{"formula": "a-InGaZnO4 at a low density of 4.75 g/cm³", "case": "Ga atom (bonded to 4 O; 3.98 Å from the defect) at an O vacancy (charge +2; the missing O was bonded to 1 In, 1 Ga and 1 Zn; nearest metals In at 2.3 Å, Zn at 2.4 Å, Ga at 2.7 Å, Zn at 2.9 Å and Zn at 3.5 Å)", "xc": "HSE06 on r2SCAN geometries", "remark": "such values missed their lab check; a learned potential made the glass; includes a lasting rearrangement of the glass", "C_Q(⁷¹Ga) [MHz]": -18.3}
{"formula": "Nb2P5", "sg": "Pnma, orthorhombic", "xc": "r2SCAN+rVV10//rev-vdW-DF2", "remark": "not checked against measurements", "formation enthalpy (from solid Nb and black phosphorus) [eV/atom]": -0.67}
{"formula": "freestanding (010)-oriented film of θ-phase Al2O3 (C2/m, 10 cation layers thick)", "case": "clean slab, indexed to a 11.8 × 2.9 × 5.6 Å bulk cell", "xc": "r2SCAN+rVV10", "remark": "not checked against measurements", "average bond length of 2-fold coordinated surface O [Å]": 1.70, "mean net Bader charge of surface O coordinated to 2 metal atoms [e]": -1.63, "average bond length of 3-fold coordinated surface O [Å]": 1.85, "mean net Bader charge of surface O coordinated to 3 metal atoms [e]": -1.66, "average bond length of 4-fold coordinated surface O [Å]": 1.97, "mean net Bader charge of surface O coordinated to 4 metal atoms [e]": -1.70}
{"formula": "gas-phase dissociation MeCpH⁺ → C6H7 (SMILES [CH2]C1=CC=CC1) + H⁺", "case": "parent molecule: 1-methylcyclopentadiene", "xc": "ωB97M-V//ωB97X-D3(BJ)", "remark": "not checked against measurements", "dissociation energy at 0 K [eV]": 9.08}
{"formula": "bromellite (BeO)", "case": "nitrogen replacing oxygen (N_O), uncharged, 1 unpaired spin per defect, 1×10^20 defects per cm³, mean over directions", "xc": "r2SCAN + T-matrix and Boltzmann transport", "remark": "this method missed its lab check; leaves out scattering by the defect's spin or reorientation", "relative reduction in κph (300 K) [%]": 42, "thermal resistivity increment ΔW (300 K) [m K/kW]": 2.0}
{"formula": "monoclinic (P21/c) ZrO2 with Si on 6.25% of the cation sites", "case": "clamped to the polar phase's (001) plane at -1% biaxial strain, in its own lowest orientation, one quasi-random Zr30Si2O64 cell", "xc": "LDA", "remark": "not checked against measurements; the monoclinic phase is strongly distorted", "calculated E_gap (counting any defect levels) [eV]": 3.89}
{"formula": "amorphous In-Ga-Zn-O (In:Ga:Zn = 2:1:1)", "case": "O atom (bonded to 1 In, 1 Ga and 1 Zn; 3.26 Å from the defect) at interstitial H (charge +1; as a hydroxyl; nearest metals Ga at 2.5 Å, In at 2.7 Å, In at 3.0 Å, In at 3.3 Å and Zn at 3.5 Å)", "xc": "LAK on r2SCAN geometries", "remark": "such values missed their lab check; a learned potential made the glass", "C_Q(¹⁷O) [MHz]": 4.33}
{"formula": "electron-induced loss of a singly charged fluorine cation from gas-phase GaF2(OH) leaving neutral GaF(OH) and 2 free electrons", "xc": "PBE0-D3(BJ)//ωB97X-D3(BJ)", "remark": "not checked against measurements", "Eth (thermochemical, 0 K) [eV]": 22.48}